First-principles data

Calculations on tetragonal AuCuCs2Cl2Br4 in I4/mmm, tetragonal with DFT (PBEsol) yield a formation energy of -1.11 eV per atom. Calculations on cubic Ti2SrBaO6 in Fm-3m, cubic with DFT (PBEsol) yield a D_calc of 5.646 g/cm3, a ⟨d_NN⟩ of 2.135 Å, a unit-cell edge length a of 7.885 Å and an average Ti-site bond length (6 nearest neighbors) of 1.971 Å. Calculations on monoclinic HgPbSeTe in P2/m, monoclinic with PET-OMat-S (machine-learned potential) yield a lowest zone-center optical phonon frequency (negative if imaginary) of -47.80 1/cm. With DFT (r2SCAN), we obtain for trigonal CdMgS2 in P3m1, trigonal (+1% biaxial strain in the (10-10) plane) a conduction-band effective mass of 0.22 m_e. Calculations on monoclinic Ag8TaZr in C2/m, monoclinic with DFT (PBEsol) yield a formation energy of 0.07 eV per atom. Calculations on orthorhombic GaY3O6 in Cmc21, orthorhombic with DFT (r2SCAN) yield a d_max from Y to its first coordination shell of 2.557 Å. With DFT (r2SCAN), we obtain for La2Cu2PbSn in P-6m2 (+0.8% biaxial strain in the (0001) plane) a volume of 25.7 Å^3/atom. With PET-OMat-S (machine-learned potential), we obtain for rhombohedral SnMnTlKI6 in R3, rhombohedral a compression modulus of 17 GPa. With DFT (r2SCAN), we obtain for orthorhombic Mo14NbTa in Cmmm, orthorhombic a volume of 16.0 Å^3/atom. With r2SCAN+SOC, we obtain for orthorhombic Zr2BAs in Cmcm, orthorhombic a D(E) averaged from about 0.2 eV below to about 0.2 eV above E_F of 0.360 states/eV per atom. Calculations on rhombohedral Zn4CdMg2O7 in R3m, rhombohedral with DFT (r2SCAN) yield a volume of 12.4 Å^3/atom. With DFT (r2SCAN), we obtain for BaMn2PSb in I4mm a D(E) averaged from about 0.2 eV below to about 0.2 eV above E_F of 0.526 states/eV per atom, a spin polarisation near the Fermi level of -16.33 % and a largest local magnetic moment (spin contribution) of 2.317 μ_B.